* Cu<sub>5</sub>In (No. 189), (10-10) face, thickness t = 11.9 Å: DFT-HSE06 (remark: doubtful: it includes the strain energy of another functional's geometry) surface energy per unit area 1.45 J/m²